DFT results

| Crystal | Space group | System | Functional | Remark | Result |
|---|---|---|---|---|---|
| corundum (Al₂O₃) | - | Ca_Al-Ca_Al pair, most favourable atomic arrangement for each defect charge | r²SCAN | not checked against measurements | trap level E_t − E_v (0/-) 0.37 eV; pressure derivative of the (0/-1) level position above the valence-band maximum -8 meV/GPa; linear pressure coefficient of E_CBM − ε(0/-1) 58 meV/GPa |
| wurtzite BeO | No. 186 | Se_O | r2SCAN with HSE06 band edges | the host's gap may be too narrow | trap level E_t − E_v (2+/+) 1.77 eV; trap depth E_c − E_t (2+/+) 7.79 eV; trap level E_t − E_v (+/0) 2.42 eV; trap depth E_c − E_t (+/0) 7.14 eV |
| GaN | - | Al_Ga-V_N pair, net magnetization 0 μB (q = +3), 1 μB (q = +2) | HSE06 | one charge is never the lowest (negative U); the pair isn't bound at some charges | trap level E_t − E_v (3+/2+) 0.63 eV; trap depth E_c − E_t (3+/2+) 2.58 eV |
| zinc-blende InP | F-43m | Si on In's site next to a vacancy of P, in its lowest form at each charge | HSE06 | - | trap level E_t − E_v (+/0) 0.75 eV; pressure derivative of the (+1/0) level position above the valence-band maximum -28 meV/GPa; linear pressure coefficient of E_CBM − ε(+1/0) 116 meV/GPa |
| YAG (Y3Al5O12) | Ia-3d | interstitial B | r2SCAN with HSE06 band edges | a lower state may be missing; a charge may not be stable; the carriers may be the host's own; the host's gap may be too narrow | trap level E_t − E_v (2-/3-) 6.05 eV; trap depth E_c − E_t (2-/3-) 0.20 eV |
| Si | - | Te_Si-Te_Si pair, net magnetization 1 μB (q = +1), 0 μB (q = 0) | DD-r2SCAN | depends on the cell's size | trap level E_t − E_v (+/0) 1.02 eV; trap depth E_c − E_t (+/0) 0.13 eV |
| monoclinic As2Se3 | P21/c | interstitial Cr | r2SCAN+rVV10 with HSE06 band edges | a lower state may be missing; less sure for a partly filled d or f shell; a charge may not be stable | trap level E_t − E_v (3+/2+) 0.04 eV; trap depth E_c − E_t (3+/2+) 1.96 eV; trap level E_t − E_v (-/2-) 1.59 eV; trap depth E_c − E_t (-/2-) 0.41 eV; trap level E_t − E_v (2-/3-) 1.78 eV; trap depth E_c − E_t (2-/3-) 0.22 eV |
| β-Si3N4 | P63/m | C on Si's site next to a vacancy of N, on the N site with 3 Si neighbours at a mean 1.73 Å, net spin 1 μB at charge 0 and 0 μB at charge -1, in a metastable form at charge -1 | DD-r2SCAN | - | trap level E_t − E_v (0/-) 4.73 eV; trap depth E_c − E_t (0/-) 2.22 eV |
| ordered AlSb₀.₁₂₅As₀.₈₇₅ | No. 216 | Cd_Al, ordered-alloy host, Wyckoff position 16e, coordinated by 3 As and 1 Sb (mean bond length 2.49 Å) | HSE06 | not checked against measurements | trap level E_t − E_v (0/-) 0.74 eV; trap depth E_c − E_t (0/-) 0.92 eV |
| BiSbTe₃ | No. 10 | Cᵢ, chemically ordered alloy | DD-RSH-CAM + a hydrogenic model with r2SCAN's band mass | an unsure finite-size correction; a lower state may be missing; spin-orbit coupling matters here, and is left out; this method missed its lab check | trap level E_t − E_v (0/-) 0.00 eV; trap depth E_c − E_t (0/-) 0.47 eV; trap level E_t − E_v (-/2-) 0.00 eV; trap depth E_c − E_t (-/2-) 0.47 eV |
| ordered Hf₀.₅Zr₀.₅O₂ | No. 2 | Re_Zr, chemically ordered alloy | r2SCAN with HSE06 band edges | spin-orbit coupling matters here, and is left out; less sure for a partly filled d or f shell; the host's gap may be too narrow | trap level E_t − E_v (3+/2+) 1.36 eV; trap depth E_c − E_t (3+/2+) 4.01 eV; trap level E_t − E_v (2+/+) 1.90 eV; trap depth E_c − E_t (2+/+) 3.48 eV; trap level E_t − E_v (+/0) 3.00 eV; trap depth E_c − E_t (+/0) 2.38 eV |
| Zr adatom on a freestanding h-BN monolayer | - | - | dielectric-dependent range-separated hybrid r2SCAN | such values missed their lab check | trap level E_t − E_v (+/0) 3.73 eV; Fermi-level position of the +1/0 charge-state transition, with the vacuum level as zero -4.12 eV |